Simulation summary

| crystal | symmetry | system | theory | average DOS within approximately ±0.2 eV of the Fermi level [states/eV per atom] |
|---|---|---|---|---|
| UWN4 | P4/mmm | +1.5% biaxial strain in the (001) plane, other dimensions held | revTPSS | 0.438 |